Compound, Space group, System, Functional, Remark, Result
TlHoSe2, R-3m, -, DFT-HSE06, -, undoped electrical conductivity over relaxation time along the a axis at 900 K 0.00023 ×10¹⁸ per Ω m s; ratio of c-axis electrical conductivity to relaxation time at 900 K without doping 0.00043 ×10¹⁸ per Ω m s
Cd2TeSe, P3m1, -, r²SCAN+rVV10, -, "root-mean-square displacement of cadmium along the c axis at 298 K 0.162 Å; root mean square atomic displacement (Cd, ⊥ c, 298 K) 0.158 Å; root-mean-square displacement of tellurium along the c axis at 298 K 0.138 Å; root mean square atomic displacement (Te, ⊥ c, 298 K) 0.149 Å; root-mean-square displacement of selenium along the c axis at 298 K 0.142 Å; root mean square atomic displacement (Se, ⊥ c, 298 K) 0.130 Å"
CoPd2Se2, Ibam, -, r²SCAN + SOC, -, local orbital moment on Co with [−0.10 0.24 1] as the spin quantisation axis 0.051 μ_B; local orbital moment on Pd with [−0.10 0.24 1] as the spin quantisation axis 0.003 μ_B; local orbital moment on Co with [0.04 −0.93 1] as the spin quantisation axis 0.040 μ_B; local orbital moment on Pd with [0.04 −0.93 1] as the spin quantisation axis 0.003 μ_B
Zr3FeZn2, P4/mmm, -, r²SCAN + SOC, -, magnetic anisotropy constant K 0.12 MJ/m³; magnetic anisotropy energy (MAE) 0.081 meV per magnetic atom
BaSr2Mg2, Cmcm, -, DFT-r2SCAN, -, shortest Ba–Mg distance 3.75 Å
amorphous Ti0.9Sr0.1O1.9 on GaN, -, -, r²SCAN with hybrid band edges, a learned potential made the glass; this method failed a lab check: barrier for electrons, conduction band step from GaN to Ti0.9Sr0.1O1.9 0.726 eV
La2O2Se, P-3m1, "Zr on La's site, in the growth that favours it most", r²SCAN with HSE06 band edges, -, formation energy (EF = Eg/2) -0.20 eV
Na2CaP4O12, P4/nbm, T = 300 K, DFT-r2SCAN, -, a-axis κph within one 100 nm crystallite 2.0 W/(m K); intragrain lattice thermal conductivity along b for a grain size of 100 nm 2.0 W/(m K)